DFT results

Formula	Symmetry	Case	Functional	Remark	Result
gas-phase dissociative electron attachment e⁻ + SeHMe → SeH⁻ + CH3	-	-	CCSD(T)//ωB97X-D3(BJ)	not checked against measurements	thermodynamic energy threshold E_thr at 0 K 0.50 eV
amorphous Al2O3 with 7.2 OH per nm²	-	reaction O-[C3H9Si]* + GaCl3 → O-GaCl2* + [C3H9Si]Cl at a full inhibitor layer of (dimethylamino)trimethylsilane (bound by SiMe3(NMe2) + H* → SiC3H9* + C2H7N; 2.7 per nm²), less one molecule per cell,, 1.11 nm² cell, gas at 10 Pa	transition-state theory on optB88-vdW//r2SCAN+rVV10	not checked against measurements; one patch of a glass that a learned potential made; the slab has a lower form; with estimated vibrations	log10 of the net rate per site in s⁻¹ at 150 °C, ignoring competing reactions -10.7; log10 of the net rate per site in s⁻¹ at 250 °C, ignoring competing reactions -6.2; log10 of the net rate per site in s⁻¹ at 350 °C, ignoring competing reactions -3.1
O vacancy near the interface of La-doped HfO2/SiO2 on Si(001)	-	1.8 Å into the amorphous HfO2 from interface 2, the first interface of SiO2 with HfO2, total charge +1, reaction: H in the O vacancy → the vacancy + H on a nearby anion	r2SCAN + transition-state theory with a kT/h prefactor	one path at one site in one model; the products have a lower arrangement; not checked against measurements	base-10 logarithm of the reverse rate constant (s⁻¹) including zero-point energy at 125 °C 5.3; base-10 logarithm of the reverse rate constant (s⁻¹) including zero-point energy at 400 °C 8.6
amorphous SiO2 after drying, with exposed, strained Si and a free OH coverage of 1.4 per nm²	-	reaction SiH3Cl → SiH3* + Cl*, supercell area of 1.45 nm²	r2SCAN+rVV10	one patch of a glass that a learned potential made; the slab has a lower form	r(Cl–Si) for the bond formed, product structure 2.03 Å; r(Si–O) for the bond formed, product structure 1.62 Å
Ti substituting for Co at the coincidence interface of Si-terminated CoSi2(111) with β-Si3N4(0001)	-	one solute per 0.49 nm² of interface, lattice-matched at 4:1 surface cells with a 0° twist, mismatch strain of -1.2% and -1.2% taken up by Si3N4	r2SCAN	this method missed its lab check; an idealized interface, with no sites tried inside the Si3N4; the fracture surfaces are metastable	Rice-Wang change in work of separation per solute atom, solute on the CoSi2 fracture surface (negative if embrittling) 0.12 eV; areal change in work of separation caused by the solute (negative if embrittling), solute on the CoSi2 fracture surface 0.04 J/m^2
amorphous InGaZnO4 (cooled at 3 K/ps)	-	24 In atoms, defect-free, quenched sample 2	r2SCAN	such values missed their lab check, which had only other elements; a learned potential made the glass	mean absolute ¹¹⁵In quadrupolar coupling constant C_Q over all sites 213 MHz; average absolute ¹¹⁵In NQCC (C_Q) across the 10 sites bonded to 5 O atoms 208 MHz; average absolute ¹¹⁵In NQCC (C_Q) across the 11 sites bonded to 6 O atoms 198 MHz
amorphous In-Ga oxide (In:Ga = 1:1)	-	O atom (bonded to 3 In and 1 Ga; to 4 In and 1 Ga without the defect; 3.08 Å from the defect) at an O vacancy (charge 0; the missing O was bonded to 4 In; nearest metals In at 1.7 Å, In at 2.1 Å, In at 2.5 Å, In at 2.6 Å and Ga at 3.8 Å)	HSE06 on r2SCAN geometries	such values missed their lab check; a learned potential made the glass; includes a lasting rearrangement of the glass; the sign means little, as η is near 1	¹⁷O C_Q 1.68 MHz
cubic RuAl (ruthenium aluminide)	No. 221	sheared along [1-10] on (110), cell otherwise free to relax	RPBE	not checked against measurements	shear strain (engineering) at peak stress 22.5 %
gas-phase ion-pair formation e⁻ + ZrEtCl → ZrCl⁺ + C2H5⁻ + e⁻	-	-	PBE0-D3(BJ)//ωB97X-D3(BJ)	not checked against measurements; a ground state's spin is unsure	thermodynamic energy threshold E_thr at 0 K 9.91 eV
gas-phase reaction AlMe2(OEt) → AlMe(OEt) + Me	-	-	a collision-limit estimate on ωB97M-V//PBE0-D3(BJ)	not checked against measurements	log10 of an upper bound on the high-pressure rate constant in s⁻¹ at 200 °C -21.3; log10 of an upper bound on the high-pressure rate constant in s⁻¹ at 300 °C -14.5; log10 of an upper bound on the high-pressure rate constant in s⁻¹ at 400 °C -9.7
reaction Pt(CH3)(Cp)* → Pt(CH3)* + (Cp)* on Si-terminated PtSi(011) (axes b < a < c)	-	-	harmonic transition-state theory on rev-vdW-DF2	this method missed its lab check on barriers	log10 of the reverse rate constant in s⁻¹ at 300 °C, per site at unit coverages 6.7
amorphous gallium zinc oxide with an atomic Ga:Zn ratio of 1:1	-	O atom (bonded to 1 Ga and 3 Zn at 1.87 to 2.11 Å), defect-free, melt-quenched sample 2	r2SCAN	such values missed their lab check; a learned potential made the glass; the sign means little, as η is near 1	¹⁷O C_Q 3.87 MHz; EFG asymmetry parameter η 0.95
reaction CH2C(CH2)NC* → CH2CCH2* + CN* on Ni-terminated δ-Ni2Si(100) (axes b < a < c)	-	-	r2SCAN+rVV10//rev-vdW-DF2	the same calculation in rev-vdW-DF2 missed its lab check	transition-state energy relative to the adsorbed reactant 1.46 eV
porous organosilica glass (SiCOH) with Me/Si = 2/3 (simulation cell: Si27C18O45H54)	-	reaction Si-CH3 + H2O → Si-OH + CH4 of one molecule with one Si-CH3 bond, at the TS, single site selected for low ETS, initial d(Si–C) = 1.83 Å, attacked Si bonded to 3 O + 1 C, leaving C to 3 H + 1 Si at θ = 110°, 110°, 112° from this bond	r2SCAN+rVV10	the glass is a bond-switching model	QTAIM charge of the attacked Si center 3.21 e; Bader charge on the leaving C atom -0.60 e; net atomic charge of the molecule's O from Bader analysis -1.39 e; q_Bader(transferred H) 0.46 e
ZrO2 in the tetragonal P42/nmc structure with Sr replacing 3.12% of the cations, charge-balanced by vacancies on 1.56% of the O sites	-	lattice-matched to the polar phase's (111) plane under +2% biaxial strain, own minimum-energy orientation, cation disorder from a single Zr31SrO63 SQS	r2SCAN+rVV10	the tetragonal cell is distorted, and is tetragonal only on average	average QTAIM atomic charge of Sr 1.60 e; average QTAIM atomic charge of Zr 2.69 e; average QTAIM atomic charge of O -1.35 e
aqueous cleavage of the Si-O bond of SiF3-OAs(OH)2 (a cluster model of arsenic-doped oxide) by acid hydrolysis with H3O⁺	-	3 extra explicit H2O, [etchant] = 1 M, associative pathway	ωB97M-V/SMD//B3LYP-D4	this method missed its lab check; in ωB97M-V/SMD it lies below a neighboring minimum, so is no barrier from that side; probably too high, as the hydronium must stay beside the bond	Gibbs energy ΔG of transition state 3 (hydrogen transfer step) with respect to infinitely separated reactants at 25 °C 48.9 kJ/mol